Simulation summary

tetragonal Ca₄Ga₂N in #141, (100) surface plane by DFT-r2SCAN -> work function φ 2.84 eV
Ni2HfGa in Fm-3m, (331) surface, no spin by r2SCAN+rVV10 -> work function φ 4.46 eV
orthorhombic LaAu₂ in #74, (010) surface plane by DFT-PBEsol -> work function φ 2.77 eV
monoclinic Hf₅Zr₂N₂ in #12, (010) surface plane by DFT-r2SCAN -> work function φ 3.40 eV
hexagonal GdPtSn in #189, (30-32) surface plane by DFT-r2SCAN -> work function φ 3.74 eV
orthorhombic CsKSnBi in #57, (100) surface plane by r2SCAN+rVV10 -> work function φ 1.58 eV
monoclinic Ba(O₂)₂ in #15, (100) surface plane by DFT-r2SCAN -> work function φ 4.45 eV
orthorhombic TiCo₅ in #65, (111) surface plane by DFT-r2SCAN -> work function φ 4.37 eV
Nb4C3 in R-3m, (0001) surface by DFT-r2SCAN -> work function φ 4.50 eV
cubic PdSbTe in #198, (100) surface plane by RPBE -> work function φ 4.48 eV
delta-NbNi₃, (102) surface plane, no spin by DFT-r2SCAN -> work function φ 4.67 eV
tetragonal CeAu₂Al₂ in #129, (101) surface plane by DFT-r2SCAN -> work function φ 3.19 eV
rhombohedral Li₃Ga₂ in #166, (01-15) surface plane by DFT-r2SCAN -> work function φ 3.33 eV
tetragonal Y₂NiAl₄Ge₂ in #139, (114) surface plane, no spin by DFT-r2SCAN -> work function φ 4.23 eV
cubic La₃Sn in #221, (211) surface plane by r2SCAN+rVV10 -> work function φ 2.97 eV
Fe3Ni6Zn in P21/m, (201) surface by DFT-r2SCAN -> work function φ 4.31 eV